First-principles data

Crystal, Theory, Minimum interfacial distance [Å], Interface dipole potential [eV]
V2AlC (0001) on top of BaGeO3 (001), r2SCAN+rVV10, 1.90, 2.69